When the (100) face of tetragonal Rb2SiBrI5 [I4mm] (slab thickness = 7.9 Å) is calculated with r2SCAN, the surface energy is 0.09 J/m².